Simulation summary

PET-OMAD-S (machine-learned potential) predicts that LaIr<sub>2</sub>PdAl<sub>4</sub> in R-3m, #166 has an isotropic shear modulus μ (Hill approximation) of 59.22 GPa, a Young's modulus (Voigt–Reuss–Hill average) of 151.8 GPa, a C<sub>11</sub> of 241.3 GPa, a C<sub>12</sub> of 93.83 GPa, a C<sub>13</sub> of 66.20 GPa and a C<sub>33</sub> of 148.7 GPa.